Simulation summary

rSCAN predicts that SrY2S3 (Immm) (remark: doubtful: it includes the strain energy of another functional's geometry) has an energy relative to the P-3m1 (form 1) phase of 32.38 meV/atom.